hP12-WB$_2$ was studied in vdW-DF3-opt2, where its density of states within about 0.4 eV of the Fermi level equals 0.265 states/eV per atom. A neutral He interstitial defect in WPt$_6$Zn (space group P4/mmm, #123) (32-atom supercell) was studied in r²SCAN, where its density of states within about 0.4 eV of the Fermi level equals 0.506 states/eV per atom. Co$_4$NiPd$_3$ (space group P-6m2, #187) was studied in GGA-PBEsol, where its density of states within about 0.4 eV of the Fermi level equals 1.106 states/eV per atom, its spin polarisation near the Fermi level equals -71.08 %, its largest spin moment on one atom equals 1.836 μB, its orbital moment of the most magnetic element equals 0.080 μB and its energy of mixing from CoNi and CoPd in the P-6m2 structure equals 13.66 meV/atom. A neutral vacant Nb site in NbV$_2$ (space group Fd-3m, #227) (24-atom supercell) was studied in HSE (remark: doubtful: the average over energy may be far from the value at the Fermi level itself, and can even change the other way), where its density of states within about 0.4 eV of the Fermi level equals 0.840 states/eV per atom. An Ag substitutional on Hf (14-fold site) in Hf$_3$AlN (space group Cmcm, #63) (1 of 18 replaced) was studied in HSE, where its density of states within about 0.4 eV of the Fermi level equals 0.390 states/eV per atom. A Mo substitutional on Si in linzhiite (FeSi$_2$) (1 of 16 replaced) was studied in HISS, where its density of states within about 0.4 eV of the Fermi level equals 0.178 states/eV per atom. A neutral vacant Al site (site 2 of 2) in Co$_2$NiCuAl$_4$ (space group Amm2, #38) (32-atom supercell) was studied in HISS, where its density of states within about 0.4 eV of the Fermi level equals 0.296 states/eV per atom. Within r²SCAN, an Y substitutional on Np in NpCuPO (space group P4/nmm, #129) (1 of 8 replaced) is found to have a density of states within about 0.4 eV of the Fermi level of 0.352 states/eV per atom, a spin polarisation near the Fermi level of 54.96 %, a net spin moment of the cell of 21.24 μB and a largest spin moment on one atom of 2.856 μB. A neutral Ni-on-Pd antisite in Hf2PdNiSi4 (space group Pm) (32-atom cell) was studied in HISS, where its density of states within about 0.4 eV of the Fermi level equals 0.350 states/eV per atom. Within mBEEF, a neutral vacant W site (next to 3 Hf, 12 V and 1 W) in HfV$_8$W$_3$ (space group P3m1, #156) (36-atom supercell) is found to have a density of states within about 0.4 eV of the Fermi level of 0.973 states/eV per atom. A neutral Al vacancy (next to 6 Al and 6 Nb) in Nb2MoAlC2 (space group P3m1) (48-atom cell) was studied in GGA-PBEsol, where its density of states within about 0.4 eV of the Fermi level equals 0.455 states/eV per atom. Sc3Hf (space group Pmmn) was studied in OFR2, where its density of states within about 0.4 eV of the Fermi level equals 1.481 states/eV per atom. Within DFT-LDA, ZrTiSiGeTe$_2$ (space group Pmm2, #25) is found to have a density of states within about 0.4 eV of the Fermi level of 0.279 states/eV per atom. A neutral vacant Te site (site 1 of 4) in HfZr$_2$VTe$_8$ (space group P2/m, #10) (24-atom supercell) was studied in r²SCAN+D3(BJ), where its density of states within about 0.4 eV of the Fermi level equals 0.290 states/eV per atom, its spin polarisation near the Fermi level equals 45.56 %, its net spin moment of the cell equals 4.067 μB and its largest spin moment on one atom equals 2.154 μB. Within r²SCAN, MnPt$_7$ (space group I4/mmm, #139) is found to have a density of states within about 0.4 eV of the Fermi level of 0.994 states/eV per atom and a largest spin moment on one atom of 4.278 μB. A Si substitutional on B (next to 4 N) in B$_5$N$_4$As (space group Imm2, #44) (1 of 25 replaced) was studied in GFN1-xTB (tight binding), where its density of states within about 0.4 eV of the Fermi level equals 0.096 states/eV per atom. N substituting for B in Mg2Rh5B4 (space group Fmmm) (8.33% N) was studied in GGA-PBEsol, where its density of states within about 0.4 eV of the Fermi level equals 0.210 states/eV per atom. Within HSE, a Cu substitutional on Zn (site 1 of 3) in TiNi$_3$Zn$_2$ (space group P-3m1, #164) (1 of 12 replaced) is found to have a density of states within about 0.4 eV of the Fermi level of 0.507 states/eV per atom. Within HSE, a Co substitutional on Fe (site 4 of 6) in MnFe$_6$Pt$_3$Ni$_4$ (space group P4mm, #99) (x_Co = 16.7%) (remark: doubtful: it relaxed to a cell whose proportions differ from the given one's by over 8%) is found to have a density of states within about 0.4 eV of the Fermi level of 0.292 states/eV per atom, a spin polarisation near the Fermi level of -28.38 %, a net spin moment of the cell of 27.72 μB and a largest spin moment on one atom of 4.220 μB. Within HSE12, a neutral vacant Sn site (site 1 of 2) in Ti$_{12}$InSn$_3$ (space group Pmmm, #47) (32-atom supercell) is found to have a density of states within about 0.4 eV of the Fermi level of 1.017 states/eV per atom. Within DFT-LDA, a (010)-oriented TiCu$_2$ surface (space group Cmcm, #63) (film 11.3 angstroms in thickness) is found to have a density of states within about 0.4 eV of the Fermi level of 0.705 states/eV per atom. A Hf substitutional on Nb (site 1 of 3) in Nb$_3$WSi$_2$C$_6$ (space group P3m1, #156) (1 of 9 replaced) was studied in GGA-PBEsol (remark: doubtful: the average over energy may be far from the value at the Fermi level itself, and can even change the other way), where its density of states within about 0.4 eV of the Fermi level equals 0.431 states/eV per atom. A neutral Ti-on-Pt antisite (site 2 of 4) in Ti$_2$Pt$_9$Ge (space group P4/mmm, #123) (24-atom supercell) was studied in GGA-PBEsol, where its density of states within about 0.4 eV of the Fermi level equals 0.639 states/eV per atom. Within GGA-PBEsol, a neutral Zr-on-Au antisite in Zr$_4$AuGa (space group P4/mcc, #124) (24-atom supercell) is found to have a density of states within about 0.4 eV of the Fermi level of 1.133 states/eV per atom. YSc$_3$BiTe$_3$ (space group Amm2, #38) was studied in GGA-PBEsol, where its density of states within about 0.4 eV of the Fermi level equals 0.640 states/eV per atom, its highest zone-centre vibration of the computed cell equals 211.6 cm⁻¹ and its energy of mixing from Sc4BiTe3 and Y4BiTe3 in the Cmmm structure equals 10.72 meV/atom. A Zr substitutional on Yb in YbCr$_2$Si$_2$ (space group I4/mmm, #139) (1 of 5 replaced) was studied in r²SCAN (remark: doubtful: it relaxed to a cell whose proportions differ from the given one's by over 8%; 4f moments left out), where its density of states within about 0.4 eV of the Fermi level equals 0.464 states/eV per atom, its spin polarisation near the Fermi level equals -4.91 %, its net spin moment of the cell equals 31.54 μB and its largest spin moment on one atom equals 3.364 μB. Hg substituting for Al in TiNbMoAl (space group P4mm) (1 in 8) was studied in r²SCAN+SOC, where its density of states within about 0.4 eV of the Fermi level equals 0.553 states/eV per atom. Within HSE, a neutral C interstitial in Cu3AsTe4 (space group I-42m) (32-atom cell) is found to have a density of states within about 0.4 eV of the Fermi level of 0.231 states/eV per atom. A Mn substitutional on Cr in VCr$_2$AlB$_4$ (space group Pmmm, #47) (1 of 8 replaced) was studied in HSE, where its density of states within about 0.4 eV of the Fermi level equals 0.246 states/eV per atom. A neutral vacant Zn site in Sc$_2$HfZn$_6$ (space group P6/mmm, #191) (27-atom supercell) was studied in AM05, where its density of states within about 0.4 eV of the Fermi level equals 0.727 states/eV per atom. Within GGA-PBEsol, a neutral Sb-on-As antisite in Y$_6$As$_2$SbBi$_3$ (space group P-1, #2) (36-atom supercell) is found to have a density of states within about 0.4 eV of the Fermi level of 0.196 states/eV per atom. A neutral vacant Pt site (next to 8 Pt, 2 Sb and 2 Zn) in Pt$_6$ZnSb (space group P4/mmm, #123) (32-atom supercell) was studied in r²SCAN, where its density of states within about 0.4 eV of the Fermi level equals 0.473 states/eV per atom.